Computed values

HSE06 ΔSCF on r²SCAN geometries run on IGZO (InGaZnO4) (space group P2/m), Re_Ga center, Ga and Zn ordered in rows, charge +4, atom: In with 6 O at 2.12 to 2.53 Å, 3.8 Å from the defect (remark: such values missed their lab check, which had only other elements) finished: In 3d BE shift referenced to the same crystallographic site in the pristine host = 1.31 eV, In 3d XPS chemical shift vs. the mean of all indium sites in the defect-free crystal = 1.28 eV
LC-ωPBE-D3(BJ)/SMD//B3LYP-D4 with no outer waters run on the aqueous equilibrium [Fe(H2O)6]³⁺ + H3SiO4⁻ ⇌ [Fe(H3SiO4)(H2O)5]²⁺ + H2O, ligand, in any protonation state: silicate (remark: the same calculation in ωB97M-V/SMD missed its lab check; the method's mean absolute error on like measurements is 8.8 log units) finished: log10 of the stability constant at 25 °C = 23.9
ωB97M-V//ωB97X-D3(BJ) run on BBrI⁺ + I + 2e⁻ channel in electron ionization of gaseous BBrI2 (remark: not checked against measurements) finished: minimum energy thermochemically required for the reaction at 0 K = 10.22 eV
HSE06 (relaxed in HSE06) run on fluorine substituting for oxygen in amorphous indium gallium zinc oxide (In:Ga:Zn = 1:2:1), at an O site originally bonded to Ga at 1.82 Å, Ga at 1.85 Å, Ga at 2.09 Å, Fermi level at the conduction band minimum, against ½F2 and ½O2 (remark: a learned potential made the glass; not checked against measurements; one site in one model) finished: E^f (q = +1) = -0.50 eV
r²SCAN + Landauer transport run on F at the Σ3(111)[1-10] coherent twin boundary in fcc Rh, substituting for Rh, 5.33 solute atoms per nm² (remark: this method missed its lab check on pure metals' clean boundaries; may not be converged) finished: excess specific resistance relative to the clean boundary = 0.413 fΩ m², RA = 0.487 fΩ m², average probability of electron reflection = 51.9 %, Landauer conductance per unit area = 1.065 ×10¹⁵ S/m²
HSE06 run on beta-silicon nitride, Mg_Si center, charge 0, spin 1, about Cs symmetry, nucleus: Si with 4 N at 1.72 to 1.73 Å, 4.12 Å from the atom with the most spin, mean of 3 alike (remark: the isotropic part lacks core polarization) finished: isotropic part of the ²⁹Si hyperfine tensor = 13.7 MHz, anisotropic ²⁹Si hyperfine constant b (A∥ = a + 2b) = 0.15 MHz
r²SCAN+rVV10 run on R-stacked bilayer MoS2 halfway between the AbA BcB and AbA CaC stackings, sites lettered from the bottom, anions in capitals, in an applied vertical field D/ε0, positive upward, atoms held fixed (remark: not checked against measurements) finished: energy difference ΔE with respect to the AbA BcB stacking order at -2 V/nm = 15.02 meV per unit cell, energy difference ΔE with respect to the AbA BcB stacking order at -1 V/nm = 14.77 meV per unit cell, energy difference ΔE with respect to the AbA BcB stacking order at -0.4 V/nm = 14.61 meV per unit cell, energy difference ΔE with respect to the AbA BcB stacking order at 0 V/nm = 14.51 meV per unit cell, energy difference ΔE with respect to the AbA BcB stacking order at 0.4 V/nm = 14.40 meV per unit cell, energy difference ΔE with respect to the AbA BcB stacking order at 1 V/nm = 14.25 meV per unit cell
r²SCAN-D4/SMD//B3LYP-D4 run on solution-phase reaction Si(OH)3(OGa(OH)2(H2O)) + H3PO4 = Si(OH)3(OP(O)(OH)2) + Ga(OH)3(H2O) (as written, in water), undissociated molecules at 1 mol/L in pure water, no explicit solvent (remark: checked against only a few measurements) finished: G(products) − G(reactants) at 25 °C = 20.3 kJ/mol